crystal & space group & case & method & remark & result \\
\hline
orthorhombic Ni2Co2MgY & Imm2, No. 44 & - & r2SCAN & - & density 6.74 g cm⁻³; E_hull (compound itself excluded from the hull) 29 meV per atom; cohesive energy (E_coh) 4.29 eV atom⁻¹; DOS at E_F 0.43 per eV per atom \\
orthorhombic Ga3ZnON3 & Pmn21, No. 31 & - & r2SCAN & - & volume 11.5 Å3/atom \\
KBa3Mg8(PO4)8 & P-1 & - & r²SCAN0 & the magnetic order is undecided & largest site-resolved magnetic moment 0.23 Bohr magnetons; magnetization 0.01 T \\
orthorhombic Cd3MgTe4 & Amm2, No. 38 & Cu-on-Cd substitution (CuCd) & the study of a defect (r²SCAN+rVV10, against HSE06's band edges, with one trapped carrier's self-interaction removed) & - & defect formation energy for a midgap Fermi level, minimized over the allowed atomic chemical potentials 0.32 eV \\
orthorhombic Na2TeO4 & Pbcn, No. 60 & - & r²SCAN+rVV10 & - & modulus of elasticity in shear 36 GPa; elastic modulus 93 GPa \\
tetragonal BiSn2In & I-42d, No. 122 & - & PBEsol & - & bulk modulus B_0 37 GPa \\
monoclinic Zn16PbSi7O40(22-1) surface & Cm, No. 8 & - & r2SCAN & - & surface energy per unit area 0.67 J/m² \\
trigonal Hf6CO(0001) surface & P-31c, No. 163 & - & r2SCAN & - & surface energy per unit area 1.95 J/m² \\
Ni4PdPt3 & P4/mmm & - & r2SCAN & - & largest site-resolved magnetic moment 0.96 Bohr magnetons; magnetization 0.56 T; Fermi-level spin polarization magnitude 68 %; lowest energy among non-FM spin configurations, referenced to FM 40 meV per magnetic atom \\
CaFe2O4-type In2SrO4 & - & Mn-on-In substitution (MnIn) & r²SCAN, against HSE06's band edges & - & donor level below the CBM 1.12 eV; acceptor charge transition level referenced to the VBM 3.10 eV; depth of the deepest CTL from the closest band edge 1.12 eV \\
Pb3Bi2Po2S4 & R-3m & - & HSE06 & - & theoretical E_g^dir 0.66 eV \\
monoclinic K3GeTe3 & C2/c, No. 15 & - & an optimally tuned hybrid with spin-orbit coupling & - & theoretical energy band gap 2.48 eV \\